Computed values

RuO3(OH)* on Ru(0001) by RPBE//rev-vdW-DF2 (remark: the same calculation in rev-vdW-DF2 missed its lab check; some starts fell apart, so it may be short-lived) -> formation energy (reference species: Ru(s), H2O(g), H2(g)) 2.67 eV